MgHfN$_2$ in I4$_1$/amd by DFT-r2SCAN => volume per atom 11.2 Å3/atom
SrC$_3$Br in P2$_1$/m, temperature: 700, phases: crystal by DFT-r2SCAN => V$_{cryst}$ (AIMD, 700 K) 16.54 Å3/atom
CrRu$_5$B$_{12}$ in P$\bar{6}$m2, spin-orbit: if heavy by isotropic Eliashberg theory in r²SCAN => T$_c$ from the isotropic Eliashberg equations using r2SCAN with any SOC correction applied 0.0 K
LiAsP$_2$S$_6$ in R3 by DD-r²SCANH with spin-orbit coupling => difference between the lowest direct and fundamental band gaps (E$_{dir}$ − E$_g$) in DD-r2SCANH 0.46 eV
NbOI2 in C2, (100) surface by r²SCAN+rVV10 => E$_{vac}$ − E$_{VBM}$ 5.51 eV
BaLaAg2O4 in P4/mmm by DFT-r2SCAN => volume per atom 16.0 Å3/atom
LiAu$_2$Sn in Fm$\bar{3}$m, (111)-oriented surface by DFT-r2SCAN => E$_{surf}$ 0.60 J m-2
BaMg$_2$Bi$_2$ in P$\bar{3}$m1, temperature: 300, mass of: Mg, mass: 65.0 by Boltzmann equation in r²SCAN, with Mg's mass set to 65 => Tr(κ$_{ph}$)/3 at T = 300 K from the phonon Boltzmann equation at the r2SCAN level, with one atomic species assigned a different mass 3.44 W m-1 K-1, lattice thermal conductivity along the most conductive direction at 300 K (BTE, r2SCAN, atomic mass of one element changed) 3.55 W m-1 K-1, smallest principal component of the lattice thermal conductivity tensor at 300 K from the Boltzmann transport equation with r²SCAN and a modified mass for one element 3.22 W m-1 K-1, r2SCAN-BTE phonon thermal conductivity anisotropy factor (highest/lowest direction) at 300 K after changing the atomic mass of one element 1.10, isotopically pure average lattice thermal conductivity at 300 K (r2SCAN, BTE, one element's mass changed) 3.47 W m-1 K-1, mean phonon Γ/ω at 300 K (r2SCAN BTE, atomic mass of one species altered) 1.10 %
HgGa$_2$SiAs$_4$ in I$\bar{4}$2m by DFT-HSE06 => calculated minimum direct energy gap 0.90 eV
LiGa$_2$Al in P4/mmm by DFT-r2SCAN => modulus of elasticity in shear 37 GPa, modulus of elasticity in tension 92 GPa
CsVSe$_2$ in P$\bar{1}$ by DFT-r2SCAN => calculated band gap 0.51 eV
La2Be2SiO7 in C2/c by Boltzmann equation in r²SCAN => wave-like tunneling fraction of the lattice thermal conductivity at 300 K from the Boltzmann transport equation with r2SCAN 8.67 %, κ$_L$,max/κ$_L$,min at 300 K (r2SCAN, BTE) 1.14, κ$_{lat}$ along the lowest-conductivity axis (T = 300 K, r²SCAN) 6.20 W m-1 K-1, r2SCAN BTE mode-averaged phonon linewidth normalized by frequency at 300 K 1.85 %, BTE-calculated mean phonon thermal conductivity κ$_{ph}$ at 300 K using the r²SCAN functional 6.60 W m-1 K-1
MnP-type CoAs by DFT-r2SCAN => density ρ 8.42 g/cm3, energy relative to competing phases 19 meV/atom, cohesive energy per atom 3.99 eV/atom, density of states at the Fermi level 0.35 per eV per atom; vs observed: density = 8.22 g/cm³ (300 K)
Cu$_3$In$_7$ in Im$\bar{3}$m, (332)-oriented surface by DFT-r2SCAN => E$_{surf}$ 0.59 J m-2
Hg$_2$CdZnSeS$_3$ in Cm by r²SCAN+rVV10 => modulus of elasticity in shear 17 GPa, modulus of elasticity in tension 47 GPa
K$_3$LiCuSiAs$_3$ in P$\bar{6}$, (10$\bar{1}$1)-oriented surface by r²SCAN+rVV10 (remark: may be polar) => E$_{surf}$ 0.53 J m-2